DFT results

According to HISS, Cr on Hf's site in monoclinic HfO2 (P21/c) (net spin 2 μB at charge +2 and 1 μB at charge +1) (remark: the same atoms are lower as another defect; such values missed their lab check) has a PL FWHM (0 K, electron capture, initial charge +2) of 0.38 eV.